Simulation summary

HSE06 hybrid DFT gives a nearest-neighbor H(i)–Sn(Ga) pair in wurtzite gallium nitride [P63mc] (+1 charge state, S = 1/2, symmetry close to Cs) (remark: this charge is never the stable one) a net spin on all the Ga atoms of 0.06 electrons, a net spin on all the H atoms of 0.05 electrons, a net spin on all the N atoms of 0.50 electrons and a net spin on all the Sn atoms of 0.39 electrons.